Computed values

Compound	Space group	System	Theory	Result
alpha-GeTe	R3m	(11-20) surface, 8.3 Å film	HSE06@PBE	ionization potential 4.7 eV
Mo3WS6Se2	P3m1	neutral W-on-Mo antisite defect (W_Mo) (site 2 of 3), 36 atoms per supercell, pure elements as reference	PET-OMat-S+D3(BJ) (machine-learned potential)	formation energy 0.3 eV
Ti3TaSi4	Pmmm	Sb-for-Si substitution (Sb_Si) (site 1 of 2), substitution level 1/16	RPBE	density of states within about 0.4 eV of the Fermi level 0.587 states/eV per atom
ZrHfN2	P4/mmm	Ta-for-Hf substitution (Ta_Hf), substitution level 1/8	PBE	density of states within about 0.4 eV of the Fermi level 0.309 states/eV per atom
AlZnIr4B4	C2/m	(110) surface plane, film 5.7 angstroms in thickness	PET-OMat-S (machine-learned potential)	surface energy 1.8 J/m²
HfCo2Si2	I4/mmm	(100) surface plane, film 5.5 angstroms in thickness	PBE	work function 4.6 eV
Ga2NAs	-	(11-20) thin film, thickness: approx. 7 Å, indexing: ordered cell	HSE06	calculated band gap 1.3 eV
SiCO4	C2221	N-for-O substitution (N_O) (site 1 of 2), N doping level: 6.25%	PBEsol	net spin moment of the cell 1 μB; largest spin moment on one atom 0.790 μB